DFT results

LiAgCl2 (space group R-3m, #166), neutral Cl vacancy, supercell of 28 atoms / PW91 / net μ_spin per cell: 0.928 μB / largest local magnetic moment (spin contribution): 0.176 μB
bismuth orthoarsenate (space group I41/a, #88), (001) surface, d_slab = 8.9 Å / RPBE / VBM depth below vacuum: 7.18 eV
barium zirconium trisulfide (space group P3m1, #156) / PBEsol / cell volume per atom: 24.8 Å³/atom
ordered Si0.5Ge0.5 (space group P3m1, #156), neutral Ge vacancy (site 1 of 4), supercell of 32 atoms / PBEsol / mean radial shift ⟨Δr⟩ of the defect's first neighbours (negative if inward): -0.167 Å / greatest distance moved by any host atom: 0.322 Å